Simulation summary

DFT (PBE) gives V5MoN6 (P-6m2) a density of electronic states g(E) within roughly 0.4 eV on either side of the Fermi level of 0.261 states/eV per atom. DFT (PBEsol) gives Gd2Ru3Fe3Si4 (P2/m) (remark: doubtful) a density of electronic states g(E) within roughly 0.4 eV on either side of the Fermi level of 0.802 states/eV per atom, a spin polarization near the Fermi level of 36.55 % and a largest single-site spin moment (m_max) of 6.857 Bohr magnetons. DFT (PBEsol) gives LaRu2Zn (P63/mmc) a density of electronic states g(E) within roughly 0.4 eV on either side of the Fermi level of 1.077 states/eV per atom. DFT (PBEsol) gives VW (I41/amd) (remark: doubtful) a density of electronic states g(E) within roughly 0.4 eV on either side of the Fermi level of 0.863 states/eV per atom. DFT (PBE) gives NiCo2As2Cl2 (Cm) a density of electronic states g(E) within roughly 0.4 eV on either side of the Fermi level of 0.679 states/eV per atom. DFT (PBE) gives CuGe2Zn3O6 (P4mm) (remark: doubtful) a density of electronic states g(E) within roughly 0.4 eV on either side of the Fermi level of 0.154 states/eV per atom. DFT-LDA gives WNb3Se2Te6 (P3m1) (remark: doubtful) a density of electronic states g(E) within roughly 0.4 eV on either side of the Fermi level of 0.660 states/eV per atom. DFT-LDA gives TaW3S8 (Pmm2) (ε_biax = +2% in the (010) plane) a density of electronic states g(E) within roughly 0.4 eV on either side of the Fermi level of 0.209 states/eV per atom. DFT (PBE) gives Ca3CrReSe7 (I4mm) a density of electronic states g(E) within roughly 0.4 eV on either side of the Fermi level of 0.538 states/eV per atom, a spin polarization near the Fermi level of 12.01 % and a largest single-site spin moment (m_max) of 3.239 Bohr magnetons. DFT (PBE) gives CuGaCr4S8 (F-43m) (-1% uniaxial strain along [111]) (remark: doubtful) a density of electronic states g(E) within roughly 0.4 eV on either side of the Fermi level of 0.114 states/eV per atom, a spin polarization near the Fermi level of 40.30 % and a σ (uniaxial, tension positive) of -1.239 GPa. DFT (PBEsol) predicts that V3N5 (Cmcm) has a density of electronic states g(E) within roughly 0.4 eV on either side of the Fermi level of 0.125 states/eV per atom. rSCAN predicts that LiPbTiH6 (P42/mmc) has a density of electronic states g(E) within roughly 0.4 eV on either side of the Fermi level of 0.257 states/eV per atom. DFT (PBE) gives Nb3Mn8Al (P3m1) ((0001)-plane biaxial strain: -3%, cell clamped out of plane) a density of electronic states g(E) within roughly 0.4 eV on either side of the Fermi level of 1.179 states/eV per atom and an average in-plane stress (σ_xx + σ_yy)/2 (tensile > 0) of -18.22 GPa. DFT (PBE) predicts that FePt3Ni2 (Pmmm) (ε_biax = +1.5% in the (001) plane) (remark: doubtful) has a density of electronic states g(E) within roughly 0.4 eV on either side of the Fermi level of 1.234 states/eV per atom, a spin polarization near the Fermi level of -43.09 %, a largest single-site spin moment (m_max) of 3.038 Bohr magnetons and an E_strain of 7.054 meV/atom. vdW-DF gives Zn5Sn7 (I4mm) a density of electronic states g(E) within roughly 0.4 eV on either side of the Fermi level of 0.462 states/eV per atom. DFT (PBEsol) gives Co3Al (P-3m1) (uniaxial strain ε = -3% along [11-20]) a density of electronic states g(E) within roughly 0.4 eV on either side of the Fermi level of 1.001 states/eV per atom and a largest single-site spin moment (m_max) of 1.639 Bohr magnetons. DFT (PBEsol) predicts that ordered Zr0.5Ti0.5As (P3m1) (ordered P3m1 structure with 23% unlike-atom pairs) has a density of electronic states g(E) within roughly 0.4 eV on either side of the Fermi level of 0.429 states/eV per atom and a relative energy vs. the P-6m2 ordering with 27% heteroatomic pairs of 2.158 meV/atom. DFT (PBE) gives FeZnSSe (Cm) (remark: doubtful) a density of electronic states g(E) within roughly 0.4 eV on either side of the Fermi level of 0.688 states/eV per atom. DFT-LDA gives La3Ir2 (R-3) a density of electronic states g(E) within roughly 0.4 eV on either side of the Fermi level of 0.807 states/eV per atom. DFT (PBE) gives ordered Nb0.75Ta0.25O2 (C222) (at 16 GPa) (remark: doubtful: the average over energy may be far from the value at the Fermi level itself, and can even change the other way) a density of electronic states g(E) within roughly 0.4 eV on either side of the Fermi level of 0.178 states/eV per atom. DFT (PBE) gives Ta2ZrCN2 (Cm) (constrained to the Ta2NbCN2 lattice) a density of electronic states g(E) within roughly 0.4 eV on either side of the Fermi level of 0.401 states/eV per atom. rev-vdW-DF2 predicts that Ta5VN6 (P-6) (+1% [1-100] uniaxial strain, lateral dimensions fixed) has a density of electronic states g(E) within roughly 0.4 eV on either side of the Fermi level of 0.177 states/eV per atom. r2SCAN meta-GGA gives ordered W0.375Mo0.625N (P-6m2) (at 20 GPa) a density of electronic states g(E) within roughly 0.4 eV on either side of the Fermi level of 0.337 states/eV per atom. DFT (PBE) gives CSi2 (Cm) a density of electronic states g(E) within roughly 0.4 eV on either side of the Fermi level of 0.242 states/eV per atom.